Calculated properties

CdNi3O4, sheet | PBE (remark: doubtful: the cell and its end members may not have kept one structure) | energy of mixing from NiO and CdO as such sheets: 58.10 meV/atom